Simulation summary

* Co$_4$Mo$_3$VSi$_4$ (P-43m): AM05 (remark: doubtful: it includes the strain energy of another functional's geometry) mixing enthalpy with respect to F-43m VCoSi and F-43m MoCoSi -3.283 meV/atom
* Ca$_2$N (R-3m), (11-20) facet, t$_{film}$ = 8.9 Å: CHGNet 0.3.0 (machine-learned potential) γ$_{surf}$ 0.59 J/m^2
* Zn$_2$STe (R3m): PBEsol volume 23.5 Å3/atom
* Ba2N (R-3m), neutral Ba vacancy, 36-atom cell, Ba-rich: PBE (remark: doubtful: it includes the strain energy of another functional's geometry) formation energy E$_f$ 0.71 eV
* Al$_2$YInN$_4$ (P3m1), (11-20) facet, t$_{film}$ = 6.8 Å: PBE0@PBE calculated band-gap energy 3.16 eV
* ZrHfCl$_8$ (P2): optB88-vdW Hill shear modulus 8.86 GPa, Hill Young's modulus E$_H$ 22.64 GPa, frequency of the highest optical mode at Γ in the computed cell 396.6 cm^-1, mixing enthalpy with respect to P2/c HfCl$_4$ and P2/c ZrCl$_4$ -0.156 meV/atom
* B1 RbF, (001) facet, t$_{film}$ = 17.2 Å: HSE06@PBE ionisation energy 7.44 eV
* wurtzite HgSe (P6$_3$mc), (11-20) facet, t$_{film}$ = 4.4 Å: PBE γ$_{surf}$ 0.07 J/m^2